Computed values

formula & case & method & remark & result \\
\hline
gaseous GeHEt2⁺ & singlet, cation of: diethylhydridogermanium & ωB97X-D3(BJ) & - & E$_{ZPE}$ 3.767 eV \\
clean (0001) facet of Ru & reaction CH3O3S* → CH3* + O3S* at a full inhibitor layer of methanesulfonic acid (bound by MeSO3H → CH3SO3* + ½ H2; 5.7 per nm²), 1.57 nm² supercell & transition-state theory on optB88-vdW//r2SCAN+rVV10 & r2SCAN+rVV10 missed its lab check on layers' densities and losses & Arrhenius activation energy E$_{a}$,f of the forward step, T = 250 °C 1.17 eV; log10 k$_{fwd}$ (k$_{fwd}$ in s⁻¹) at 250 °C 3.7; log10 of forward reaction events per site per second at 250 °C, disregarding the reverse reaction 3.7 \\